{"compound": "GST225 (Ge2Sb2Te5)", "space_group": "Cm", "system": "electron transport", "method": "HSE06+SOC", "thermopower at 900 K for a doping level of 1e+18 cm⁻³ [μV K⁻¹]": -41, "thermopower at 900 K for a doping level of 1e+19 cm⁻³ [μV K⁻¹]": -46, "thermopower at 900 K for a doping level of 1e+20 cm⁻³ [μV K⁻¹]": -80, "thermopower at 900 K for a doping level of 1e+21 cm⁻³ [μV K⁻¹]": -56}
{"compound": "bismuth indate (BiInO3)", "space_group": "R3c", "system": "electron transport", "method": "HSE06+SOC", "thermopower at 900 K for a doping level of 1e+18 cm⁻³ [μV K⁻¹]": -757, "thermopower at 900 K for a doping level of 1e+19 cm⁻³ [μV K⁻¹]": -559, "thermopower at 900 K for a doping level of 1e+20 cm⁻³ [μV K⁻¹]": -361, "thermopower at 900 K for a doping level of 1e+21 cm⁻³ [μV K⁻¹]": -167}
{"compound": "Bi2 I1 O4 Tm1", "space_group": "P4/mmm", "system": "electron transport", "method": "DFT-HSE06", "thermopower at 900 K for a doping level of 1e+18 cm⁻³ [μV K⁻¹]": -458, "thermopower at 900 K for a doping level of 1e+19 cm⁻³ [μV K⁻¹]": -264, "thermopower at 900 K for a doping level of 1e+20 cm⁻³ [μV K⁻¹]": -103}
{"compound": "Ge1 Sn4 Te5", "space_group": "I4", "system": "free holes", "method": "r2SCAN+SOC", "remark": "The undoped crystal's own electrons and holes change the coefficient by 10 μV/K or more up to 10¹⁹ per cm³ at 600 K and up to 10²⁰ at 900 K, and the second set's often at heavier doping and lower temperature too. Those values hang on the gap, and on giving electrons and holes the same relaxation time. r2SCAN usually makes a gap too narrow. HSE06 gives these bands a gap of 0.35 eV", "thermopower at 900 K for a doping level of 1e+18 cm⁻³ [μV K⁻¹]": 69, "thermopower at 900 K for a doping level of 1e+19 cm⁻³ [μV K⁻¹]": 146, "thermopower at 900 K for a doping level of 1e+20 cm⁻³ [μV K⁻¹]": 221, "thermopower at 900 K for a doping level of 1e+21 cm⁻³ [μV K⁻¹]": 89}
{"compound": "Ge3 Li1 Sr2", "space_group": "Fmmm", "system": "free holes", "method": "r2SCAN+SOC", "remark": "The undoped crystal's own electrons and holes change the coefficient by 10 μV/K or more up to 10²⁰ per cm³ at 300 K, up to 10²¹ at 600 K and up to 10²¹ at 900 K, and the second set's often at heavier doping and lower temperature too. Those values, of which some even have their sign reversed, hang on the overlap, and on giving electrons and holes the same relaxation time. r2SCAN can close a real gap. HSE06 gives these bands no gap", "thermopower at 900 K for a doping level of 1e+18 cm⁻³ [μV K⁻¹]": -28, "thermopower at 900 K for a doping level of 1e+19 cm⁻³ [μV K⁻¹]": -28, "thermopower at 900 K for a doping level of 1e+20 cm⁻³ [μV K⁻¹]": -24, "thermopower at 900 K for a doping level of 1e+21 cm⁻³ [μV K⁻¹]": 11}
{"compound": "Ag2 Al2 S3 Te1", "space_group": "C2", "system": "free holes", "method": "r2SCAN+SOC", "thermopower at 900 K for a doping level of 1e+18 cm⁻³ [μV K⁻¹]": 814, "thermopower at 900 K for a doping level of 1e+19 cm⁻³ [μV K⁻¹]": 615, "thermopower at 900 K for a doping level of 1e+20 cm⁻³ [μV K⁻¹]": 417, "thermopower at 900 K for a doping level of 1e+21 cm⁻³ [μV K⁻¹]": 218}
{"compound": "Se5 Te1", "space_group": "C2", "system": "electron transport", "method": "r2SCAN+SOC", "remark": "The undoped crystal's own electrons and holes change the coefficient by 10 μV/K or more up to 10¹⁸ per cm³ at 900 K, and the second set's often at heavier doping and lower temperature too. Those values hang on the gap, and on giving electrons and holes the same relaxation time. r2SCAN usually makes a gap too narrow. HSE06 gives these bands a gap of 1.28 eV", "thermopower at 900 K for a doping level of 1e+18 cm⁻³ [μV K⁻¹]": -363, "thermopower at 900 K for a doping level of 1e+19 cm⁻³ [μV K⁻¹]": -382, "thermopower at 900 K for a doping level of 1e+20 cm⁻³ [μV K⁻¹]": -222, "thermopower at 900 K for a doping level of 1e+21 cm⁻³ [μV K⁻¹]": -127}
{"compound": "silicon monoselenide (SiSe)", "space_group": "Cmc2_1", "system": "free holes", "method": "r2SCAN+SOC", "remark": "The undoped crystal's own electrons and holes change the coefficient by 10 μV/K or more up to 10¹⁸ per cm³ at 600 K and up to 10¹⁹ at 900 K, and the second set's often at heavier doping and lower temperature too. Those values, of which some even have their sign reversed, hang on the gap, and on giving electrons and holes the same relaxation time. r2SCAN usually makes a gap too narrow. HSE06 gives these bands a gap of 1.01 eV", "thermopower at 900 K for a doping level of 1e+18 cm⁻³ [μV K⁻¹]": -44, "thermopower at 900 K for a doping level of 1e+19 cm⁻³ [μV K⁻¹]": 363, "thermopower at 900 K for a doping level of 1e+20 cm⁻³ [μV K⁻¹]": 268, "thermopower at 900 K for a doping level of 1e+21 cm⁻³ [μV K⁻¹]": 91}
{"compound": "Cd3 Mg1 S4", "space_group": "P-43m", "system": "free holes", "method": "r2SCAN+SOC", "thermopower at 900 K for a doping level of 1e+18 cm⁻³ [μV K⁻¹]": 778, "thermopower at 900 K for a doping level of 1e+19 cm⁻³ [μV K⁻¹]": 580, "thermopower at 900 K for a doping level of 1e+20 cm⁻³ [μV K⁻¹]": 382, "thermopower at 900 K for a doping level of 1e+21 cm⁻³ [μV K⁻¹]": 192}
{"compound": "Ba1 P4 Te2", "space_group": "Pnma", "system": "electron transport", "method": "r2SCAN+SOC", "thermopower at 900 K for a doping level of 1e+18 cm⁻³ [μV K⁻¹]": -656, "thermopower at 900 K for a doping level of 1e+19 cm⁻³ [μV K⁻¹]": -467, "thermopower at 900 K for a doping level of 1e+20 cm⁻³ [μV K⁻¹]": -280, "thermopower at 900 K for a doping level of 1e+21 cm⁻³ [μV K⁻¹]": -131}
{"compound": "Ag2 Sr1 Te2", "space_group": "P-3m1", "system": "free holes", "method": "r2SCAN+SOC", "thermopower at 900 K for a doping level of 1e+18 cm⁻³ [μV K⁻¹]": 608, "thermopower at 900 K for a doping level of 1e+19 cm⁻³ [μV K⁻¹]": 413, "thermopower at 900 K for a doping level of 1e+20 cm⁻³ [μV K⁻¹]": 230, "thermopower at 900 K for a doping level of 1e+21 cm⁻³ [μV K⁻¹]": 88}
{"compound": "Ba1 F22 Sb2 Xe5", "space_group": "Fmmm", "system": "electron transport", "method": "HSE06+SOC", "thermopower at 900 K for a doping level of 1e+18 cm⁻³ [μV K⁻¹]": -662, "thermopower at 900 K for a doping level of 1e+19 cm⁻³ [μV K⁻¹]": -464, "thermopower at 900 K for a doping level of 1e+20 cm⁻³ [μV K⁻¹]": -267, "thermopower at 900 K for a doping level of 1e+21 cm⁻³ [μV K⁻¹]": -79}
{"compound": "beta-molybdic oxide", "system": "free holes", "method": "HSE06+SOC", "thermopower at 900 K for a doping level of 1e+18 cm⁻³ [μV K⁻¹]": 843, "thermopower at 900 K for a doping level of 1e+19 cm⁻³ [μV K⁻¹]": 645, "thermopower at 900 K for a doping level of 1e+20 cm⁻³ [μV K⁻¹]": 446, "thermopower at 900 K for a doping level of 1e+21 cm⁻³ [μV K⁻¹]": 248}
{"compound": "Ba(BrO3)2·H2O", "space_group": "C2/c", "system": "free holes", "method": "r2SCAN+SOC", "remark": "The holes are so heavy that they may hop rather than move in bands, which the calculation assumes", "thermopower at 900 K for a doping level of 1e+18 cm⁻³ [μV K⁻¹]": 827, "thermopower at 900 K for a doping level of 1e+19 cm⁻³ [μV K⁻¹]": 629, "thermopower at 900 K for a doping level of 1e+20 cm⁻³ [μV K⁻¹]": 430, "thermopower at 900 K for a doping level of 1e+21 cm⁻³ [μV K⁻¹]": 230}
{"compound": "As2 H3 Li1 O7", "space_group": "C2/m", "system": "free holes", "method": "r2SCAN+SOC", "remark": "The holes are so heavy that they may hop rather than move in bands, which the calculation assumes", "thermopower at 900 K for a doping level of 1e+18 cm⁻³ [μV K⁻¹]": 906, "thermopower at 900 K for a doping level of 1e+19 cm⁻³ [μV K⁻¹]": 708, "thermopower at 900 K for a doping level of 1e+20 cm⁻³ [μV K⁻¹]": 510, "thermopower at 900 K for a doping level of 1e+21 cm⁻³ [μV K⁻¹]": 312}
{"compound": "ZnS", "space_group": "P63mc", "system": "electrons", "method": "r2SCAN+SOC", "thermopower at 900 K for a doping level of 1e+18 cm⁻³ [μV K⁻¹]": -428, "thermopower at 900 K for a doping level of 1e+20 cm⁻³ [μV K⁻¹]": -87}